Mn$_2$Fe(PO$_4$)$_3$ (No. 15)
functional: r²SCAN+U
m*$_{DOS}$ (electrons): 3.2 m0
effective density of states at the conduction band edge at 300 K: 1.4e+20 cm⁻³
splitting between the lowest CB and the next like-spin CB: 0.00 eV
exchange splitting between the conduction band minima of the two spin channels: 2.45 eV
hole effective mass: 2.5 m0
DOS effective mass m*$_{DOS}$ (holes): 1.8 m0

LaSc$_2$Au$_4$Zn (No. 166)
functional: r2SCAN
DOS at E$_F$: 0.58 per eV per atom

SrCaAsBr (No. 160)
functional: r²SCAN+rVV10
energy separation between the two highest valence bands: 0.00 eV

Na$_2$ZnSiO$_4$ (No. 33)
functional: HSE06
calculated lowest direct bandgap: 5.07 eV
calculated electronic band gap E$_g$ with SOC included: 5.07 eV

La$_2$CeP$_3$ (No. 164)
functional: HSE06
magnitude of the largest Ce magnetic moment within atomic spheres: 0.98 Bohr magnetons

NaAgFeBr$_5$ (No. 15)
functional: r²SCAN+U+rVV10
hole effective mass at 3 degrees from the crystallographic c direction: 1.1 m0
b-axis hole effective mass: 7.4 m0
effective mass of holes at 3° to the bc-plane normal: 10 m0

Ca$_5$Cu$_2$Ir$_2$O$_{12}$ (No. 1)
functional: r2SCAN
magnetic moment per atom: 0.00 μB per atom

FrSm(SeO4)2 (P-3)
functional: r2SCAN
formation energy per atom: -1.67 eV atom⁻¹

Ag2AlBS4 (I-4)
functional: r2SCAN
m*$_{DOS}$ (electrons): 0.26 m0
effective density of states at the conduction band edge at 300 K: 3.3e+18 cm⁻³
energy difference between the first and second conduction bands: 0.12 eV
hole effective mass: 1.1 m0
DOS effective mass m*$_{DOS}$ (holes): 2.8 m0
effective density of states at the valence band edge at 300 K: 1.2e+20 cm⁻³

NaPb$_2$MnBr$_8$ (No. 10)
functional: r²SCAN+U+rVV10
worst-axis ρ$_{0λ}$: 377 ×10⁻¹⁶ Ω m²
transport spin polarization P$_t$: 84 %

BeP (No. 12)
functional: r2SCAN
electronic band gap at the r2SCAN level without SOC: 0.36 eV

Ba$_2$IrS (No. 11)
functional: r²SCAN+rVV10
real part ε$_1$ of the complex permittivity for 633 nm light: 8.7
ε$_2$ at 633 nm: 7.7

Ca3OsN3 (Cmcm)
functional: r2SCAN
NN Os–N separation: 1.88 Å
NN Ca–N separation: 2.36 Å

Ra$_2$SrTeO$_6$ (No. 225)
functional: r2SCAN
formation energy per atom: -2.51 eV atom⁻¹

CaLaMg (No. 107)
functional: r2SCAN
DOS at E$_F$: 1.07 per eV per atom

PbIn$_2$PuO$_8$ (No. 65)
functional: r2SCAN
m*$_{DOS}$ (electrons): 0.98 m0
effective density of states at the conduction band edge at 300 K: 2.4e+19 cm⁻³
splitting between the lowest CB and the next like-spin CB: 0.32 eV
hole effective mass: 8.9 m0
DOS effective mass m*$_{DOS}$ (holes): 10 m0
effective density of states at the valence band edge at 300 K: 8.4e+20 cm⁻³